CH3 adsorbed on the Ni-precovered (22.4 nm⁻²), Al/Ni-terminated (110) surface of NiAl, surface cell area 0.94 nm² by rev-vdW-DF2 (remark: the surface itself rearranges; the program warned about an electronic state; the layer rearranges into a lower form than its reference) → net Bader charge of the adsorbate -0.23 e, work-function difference between the surface with and without the adsorbate -0.41 eV, highest harmonic wavenumber of the adsorbate 2999 cm⁻¹